Calculated properties

S_O (next to 2 Ir and 1 Mg) in MgIrO₄ (Pnc2, #30) (on 1 of 16 sublattice sites) was studied in DFT-PBEsol, where its substitution energy equals 1.82 eV. Within DFT-PBEsol, Dy_Y in Y₂PTe (P6₃/mmc, #194) (on 1 of 16 sublattice sites) is found to have a substitution energy of 0.03 eV. Ag substituting for Pd (next to 8 Pd and 4 Te) in Pd5Au2Te (C2/m) (1 in 20) was studied in r²SCAN+SOC (remark: doubtful: it includes the strain energy of another functional's geometry), where its substitution energy equals 0.15 eV. Within r²SCAN+SOC, In substituting for Sb in BaSbAs2 (C2/m) (1 in 8) (remark: doubtful: it includes the strain energy of another functional's geometry) is found to have a substitution energy of 0.45 eV. Within r²SCAN+rVV10, S_O (site 1 of 3) in calcium metavanadate (C2/m, #12) (on 1 of 36 sublattice sites) is found to have a substitution energy of 2.83 eV. N substituting for C in MgTi2C (R-3m) (1 in 7) was studied in DFT (r2SCAN), where its substitution energy equals -1.86 eV. Within DFT-PBEsol, Sr substituting for Y in Y2WO6 (P42/mnm) (1 in 8) (remark: doubtful) is found to have a substitution energy of 4.14 eV. Within PET-OMat-S (machine-learned potential), Si_Ge (4-fold site) in BaIrGe₃ (I4mm, #107) (on 1 of 15 sublattice sites) is found to have a substitution energy of 0.01 eV. Within vdW-DF-cx, Bi_Ti in Ag₄TiTe₄ (I4̄2m, #121) (on 1 of 4 sublattice sites) (remark: doubtful: it includes the strain energy of another functional's geometry) is found to have a substitution energy of 2.81 eV. Within optB88-vdW, I_Te in SrPdTe (P6₃/mmc, #194) (on 1 of 18 sublattice sites) (remark: doubtful: it includes the strain energy of another functional's geometry) is found to have a substitution energy of 1.14 eV. Within DFT (r2SCAN), P substituting for Te (site 2 of 3) in 1T'-TaTe2 (C2/m) (1 in 18) (remark: doubtful: it includes the strain energy of another functional's geometry) is found to have a substitution energy of 0.24 eV. Within MACE-MPA-0 (machine-learned potential), Se substituting for Te (next to 3 Ag and 1 Te) in Ag2Te2S (P-1) (1 in 12) is found to have a substitution energy of 0.02 eV.